Computed values

Compound & Space group & Functional & Result \\
\hline
CaPtSi & #14 & r2SCAN & absorption cross section per unit volume of a small sphere in water from 400 to 700 nm 19 μm²/μm³; absorption cross section per unit volume of a small sphere in water from 700 to 1350 nm 4.3 μm²/μm³ \\
Rb₂VO(P₂O₇) & #62 & r2SCAN+U & absolute difference between majority- and minority-spin VBM energies 1.49 eV; spin splitting between the conduction band edges 0.71 eV \\
MgRuIr6 & P4/mmm & r2SCAN & interband contribution to ε_2 at 0.5 eV 113; interband contribution to ε_2 at 0.75 eV 73; interband contribution to ε_2 at 1 eV 85; interband contribution to ε_2 at 1.25 eV 79; interband contribution to ε_2 at 1.5 eV 71; interband contribution to ε_2 at 2 eV 45 \\
Ca4Pd3Ga & Pmm2 & r2SCAN & absorption cross section per unit volume of a small sphere in water from 400 to 700 nm 31 μm²/μm³; absorption cross section per unit volume of a small sphere in water from 700 to 1350 nm 6.5 μm²/μm³ \\
YCu8Ga4 & I4/mmm & r2SCAN & unscreened free-carrier plasma energy ħω_p 4.92 eV; lowest unscreened intraband plasma energy over electric-field directions 4.67 eV; first (lowest) plasmon energy 14.19 eV; localised surface plasmon Q factor (−ε_1/ε_2) for 633 nm light 0.70; opaque-surface solar absorptance α_sol 32 %; luminous transmittance of a 10 nm thick film 27 % \\
ScMg₃Pt₃ & #65 & r2SCAN & Fermi-level density of states 0.35 per eV per atom \\
CaY4Rh5 & P4/mmm & r2SCAN & interband contribution to ε_2 at 3 eV 8.3; interband contribution to ε_2 at 5 eV 9.4 \\
ordered Mg₀.₅Zn₀.₅ & #63 & r2SCAN & smallest zinc–zinc separation d_min 2.57 Å; closest Mg–Zn contact distance 2.82 Å \\